First-principles data

cubic CdTe (F$\bar{4}$3m, no. 216), (110)[1$\bar{1}$0] shear loading, all other σ$_{ij}$ = 0 by r²SCAN (remark: past the first instability in r2SCAN) => minimum Cd–Te distance at maximum stress among atoms that are neighbors in the unstrained crystal 2.91 Å, length of the longest original Cd–Te bond at the stress maximum 2.95 Å